Simulation summary

LC-ωPBE-D3(BJ)/SMD//B3LYP-D4 with no outer waters gives the aqueous conversion of [Pb(C2H4NO2)2] (distorted seesaw, singlet, ligand bound by 2 amine N and 2 carboxyl O) to [Pb(C2H4NO2)2(H2O)] (square pyramidal, singlet, ligand bound by 2 amine N and 2 carboxyl O) (balanced by liquid water; ligand, in any protonation state: glycinate) (remark: not checked against measurements) a change in standard Gibbs free energy at 25 °C of 19.1 kJ mol⁻¹.

ωB97X-D3(BJ) gives the reaction of TaCl5 with Si2Cl6 to form Ta(SiCl3)Cl4 and SiCl4 in the gas phase (remark: an atom bridges the metal and another atom in the product) a distance between the newly bonded Ta and Si atoms in the first product of 2.56 Å, a Mayer bond order of the first product's new tantalum–silicon bond of 0.85 and a Ta Hirshfeld charge (first product) of 0.47 e.

ωB97M-V//ωB97X-D3(BJ) predicts that the gas-phase dissociation Ga(NH2)(NHtBu)2⁺ → Ga(NH2)(NHtBu) + NHtBu⁺ (rearranged) (remark: not checked against measurements) has a dissociation energy at 0 K of 0.89 eV.

r2SCAN+rVV10//rev-vdW-DF2 predicts that HI(ads) on Ru(0001) at a preadsorbed dmpd coverage of 1.3 nm⁻² (1.59 nm² cell, dmpd: 2,4-dimethylpentadienyl) (remark: the same calculation in rev-vdW-DF2 missed its lab check on clean surfaces; an adsorbed state may be short-lived) has an adsorption energy (negative values indicate binding) of -0.92 eV.

HSE06 hybrid DFT predicts that the (Hf_{Al}–Si_{Al}) defect complex in θ-Al2O3 (lowest formation energy configuration for each q) (remark: not checked against measurements) has a (0/-) charge transition level above the VBM of 6.07 eV, a pressure coefficient of ε(0/-1) − EV of 4 meV/GPa and a pressure derivative of the (0/-1) level depth below the conduction-band minimum of 41 meV/GPa.

ωB97M-V//ωB97X-D3(BJ) gives gaseous Co(CO)(NMe3) (name: carbonyl(trimethylamine)cobalt) (remark: not checked against measurements) an adiabatic ionization energy of 5.49 eV.

r2SCAN+rVV10 with PBEsol's Born charges and ε∞ gives the Ruddlesden-Popper phase Ca5Hf4O13 (SG Cmc2_1, σ = 0, a ≤ b on the ideal Ruddlesden-Popper cell, single domain, 0 K, constant-strain conditions) (remark: not checked against measurements) an effective k value along c over ±1 MV/cm of 22.7, a field-induced polarization at 1 MV/cm along the c axis of 1.92 μC cm⁻² and a stored energy density U under an electric field of 1 MV/cm along c of 0.95 J/cm³.

r2SCAN meta-GGA predicts that the Zn vacancy at the threading screw (c-type) dislocation in ZnO (P63mc) (Burgers vector [0001], line along [0001], lowest core structure found, one defect per 10.4 Å of line) (remark: this method missed its lab check in Si) has a segregation energy to the dislocation with EF at VBM + 0.1 eV, sign chosen so that positive means attraction of 3.55 eV and a segregation energy to the dislocation with EF at VBM + 1.17 eV, sign chosen so that positive means attraction of 1.91 eV.

r2SCAN+rVV10 predicts that a short-circuited capacitor of tetragonal P4mm BaTiO3 (001) between a SrO-terminated SrRuO3(001) bottom electrode and an Al(001) top electrode (17 cation planes ending in TiO2, cubic perovskite SrRuO3 and fcc Al electrodes coherently matched to the film, abrupt single-domain model, P pointing from the top interface toward the bottom, plane 1 next to the top interface) (remark: not checked against measurements; an electrode reconstructed) has a DOS(EF) of cation plane 13 of 0.011 per eV per cation, a DOS(EF) of cation plane 14 of 0.00012 per eV per cation, a DOS(EF) of cation plane 15 of 0.0069 per eV per cation, a DOS(EF) of cation plane 16 of 0.0014 per eV per cation and a DOS(EF) of cation plane 17 of 0.076 per eV per cation.

G0W0@ωB97X-D3(BJ)//ωB97X-D3(BJ) gives gaseous Y(OH)(OEt)2 (name: diethoxo(hydroxo)yttrium) (remark: not checked against measurements) an ionisation energy of occupied level 13, counted from the highest, degenerate levels grouped of 32.4 eV and an ionisation energy of occupied level 14, counted from the highest, degenerate levels grouped of 32.6 eV.

PBE0-D3(BJ)//ωB97X-D3(BJ) gives the gas-phase ion-pair formation e⁻ + Sb(NEtMe)2(OH) → Sb(NEtMe)2⁺ + OH⁻ + e⁻ (remark: not checked against measurements) a thermochemical onset at 0 K of 7.83 eV.

r2SCAN meta-GGA predicts that the (Be_{B}–C_{B}) defect complex in hexagonal BN (at the measured lattice, charge 0, Cs symmetry, local vibrational mode: the only one) (remark: may lie within the host's longitudinal optical band) has a kinetic energy distribution (KED) fraction for the C atom in the defect of 0.36, a mode kinetic energy fraction on N at 1.32 Å from the defect's C of 0.17, a kinetic energy distribution (KED) fraction for one boron atom in the vicinity of the defect of 0.07, a mode kinetic energy fraction on N at 1.38 Å from the defect's C of 0.04, a mode kinetic energy fraction on N at 1.39 Å from the defect's C of 0.02 and a vibration angle of the defect's C atom with respect to the c-axis of 90 °.